Simulation summary

DFT (r2SCAN) gives ZnScO$_{2}$ (P3, trigonal) an enthalpy of formation of -2.69 eV per atom.
DFT (r2SCAN) gives Cu$_{2}$ZnO$_{2}$ (P2$_{1}$2$_{1}$2$_{1}$, orthorhombic) a mass per unit volume of 5.70 g/cm3, a ΔE vs. competing phases of 147 meV per atom and a cohesive energy per atom of 3.80 eV per atom.
r2SCAN+rVV10 predicts that CsRb$_{2}$TlAt$_{4}$ (10$\bar{1}$0) (R$\bar{3}$m, rhombohedral) has a γ$_{surf}$ of 0.22 J/m2.
r2SCAN+U+rVV10 gives Li$_{7}$CdMn$_{6}$Se$_{7}$Br$_{7}$ (P3, trigonal) an incompressibility of 34 GPa.
r2SCAN+U predicts that Mn2IrO6 (P42/mnm) has a volume per atom of 10.0 Å³ per atom.
DFT (r2SCAN) predicts that MnZn$_{2}$As$_{2}$ (Ima2, orthorhombic) has a computed VBM–CBM gap of 0.16 eV.
DFT (r2SCAN) gives SrCa$_{4}$Si$_{2}$ (Pbam, orthorhombic) a computed VBM–CBM gap of 0.00 eV.
DFT (r2SCAN) predicts that BaSr$_{6}$Ta$_{4}$V$_{2}$O$_{21}$ (C2, monoclinic) has a maximum on-site magnetic moment of 0.72 μ_B, a μ$_{0M}$ of 0.00 T and a lowest energy among non-FM spin configurations, referenced to FM of -6 meV per magnetic atom.